Simulation summary

Na2NiO2 in Immm (+3% uniaxial strain along [100], other dimensions held) was studied in DFT (PBEsol), where its energy relative to the unstrained cell equals 8.100 meV/atom and its uniaxial stress, positive in tension equals 6.979 GPa.
Within DFT (PBE), CaCdGeP2 in P6_3mc (-1% uniaxial strain along [11-20]) is found to have an energy relative to the unstrained cell of 0.585 meV/atom and a uniaxial stress, positive in tension of -0.784 GPa.
NaCl-type calcium telluride (-2% uniaxial strain along [001]) was studied in PET-MAD-S 1.6 (machine-learned potential), where its energy relative to the unstrained cell equals 3.663 meV/atom and its uniaxial stress, positive in tension equals -1.881 GPa.
Within DFT (PBEsol), InGa3Al2As6 in P3m1 (-1% biaxial strain in the (11-20) plane) is found to have an energy relative to the unstrained cell of 2.174 meV/atom and a mean in-plane stress, positive in tension of -1.417 GPa.
Sr2HfSnO6 in I4/m (-3% uniaxial strain along [110], other dimensions held) was studied in SevenNet-l3i5 (machine-learned potential), where its energy relative to the unstrained cell equals 10.97 meV/atom and its uniaxial stress, positive in tension equals -8.704 GPa.
indium monotelluride (InTe) in P-6m2 (+0.75% biaxial strain in the (0001) plane) was studied in PBE+D3(BJ), where its energy relative to the unstrained cell equals 0.494 meV/atom and its mean in-plane stress, positive in tension equals 0.443 GPa.
CuCo2InO4 in C2/m (+1% biaxial strain in the (001) plane) was studied in PET-OMat-S (machine-learned potential), where its energy relative to the unstrained cell equals 1.990 meV/atom and its mean in-plane stress, positive in tension equals 2.937 GPa.
ordered Mg0.5Hg0.5S in R3m (-3.6% biaxial strain in the (0001) plane) was studied in PET-OMAD-S (machine-learned potential), where its energy relative to the unstrained cell equals 18.26 meV/atom and its mean in-plane stress, positive in tension equals -3.400 GPa.